crystal; symmetry; method; remark; energy of mixing ΔE_mix (reference states: Ba3V2O8 and Sr3V2O8, both in space group R-3m) [meV per atom]
BaSr2V2O8 (barium strontium vanadium oxide); No. 160; DFT (LDA); doubtful: it includes the strain energy of another functional's geometry; 18.35